{"formula": "orthorhombic PdGeS", "sg": "#29", "xc": "r2SCAN+rVV10", "remark": "without LO-TO splitting", "highest Γ-point phonon frequency [cm-1]": 357}
{"formula": "monoclinic TiPdCa2O6", "sg": "#11", "xc": "r2SCAN", "remark": "without LO-TO splitting", "highest Γ-point phonon frequency [cm-1]": 787}
{"formula": "tetragonal LaFrO2", "sg": "#129", "xc": "HSE06", "remark": "without LO-TO splitting", "highest Γ-point phonon frequency [cm-1]": 584}
{"formula": "NaAlS2", "sg": "I4/mcm", "xc": "PBEsol", "remark": "without LO-TO splitting", "highest Γ-point phonon frequency [cm-1]": 488}
{"formula": "tetragonal CuLiF4", "sg": "#140", "xc": "r2SCAN", "remark": "without LO-TO splitting", "highest Γ-point phonon frequency [cm-1]": 655}
{"formula": "Rb2GeCl2F4", "sg": "I4/mmm", "xc": "r2SCAN", "remark": "without LO-TO splitting", "highest Γ-point phonon frequency [cm-1]": 586}
{"formula": "SrCd2Sb2", "sg": "P-3m1", "xc": "r2SCAN+rVV10", "remark": "without LO-TO splitting", "highest Γ-point phonon frequency [cm-1]": 140}
{"formula": "trigonal SnNaP", "sg": "#156", "xc": "r2SCAN+rVV10", "remark": "without LO-TO splitting", "highest Γ-point phonon frequency [cm-1]": 315}